Simulation summary

| compound | symmetry | system | functional | remark | formation energy from the elements [eV/atom] |
|---|---|---|---|---|---|
| ordered Ge₀.₅SiSn₀.₅C | P3m1, trigonal | - | PET-MAD-S 1.6 (machine-learned potential) | - | 0.4 |
| NiPtAg₂Ru₄ | P4/mmm, tetragonal | - | vdW-DF | doubtful: it includes the strain energy of another functional's geometry | 0.7 |
| ordered Mg₀.₅Zn₀.₅O | P3m1, trigonal | P3m1 chemical order, 33% hetero-pairs | LDA | - | -2.4 |
| AuScO₂ | P4/mmm, tetragonal | - | r2SCAN | doubtful: it includes the strain energy of another functional's geometry | -1.5 |
| AgScF₄ | R3̄m, rhombohedral | - | PBE | - | -2.9 |
| Ba₂LaNbO₆ | C2/m, monoclinic | - | SCAN | doubtful: it includes the strain energy of another functional's geometry | -3.3 |
| HfMoCN | P3m1, trigonal | - | PET-MAD-S 1.6 (machine-learned potential) | - | -0.9 |
| Fe₂Au₃Ni₃ | P4̄m2, tetragonal | - | PBEsol | doubtful: it includes the strain energy of another functional's geometry | 0.2 |